DFT results

## orthorhombic MgSiN$_{2}$ (010), 16.2 Å thick film
optB88-vdW results
E$_{vac}$ − E$_{VBM}$: 5.6 eV

## GaAl$_{2}$P$_{3}$, (010) thin film, roughly 12 Å in thickness, a {110} face of the cubic parent, outermost phosphorus substituted with antimony
RPBE+D3 results
E$_{vac}$ − E$_{VBM}$: 4.1 eV

## beta-NaFeO2-type LiInSe$_{2}$ (010), 12.8 Å thick film
r²SCAN+rVV10 results
E$_{vac}$ − E$_{VBM}$: 6.3 eV

## CuCrAsBr [R3m], (11-20) surface, 7.4 Å film
DFT-PBE results
E$_{vac}$ − E$_{VBM}$: 4.8 eV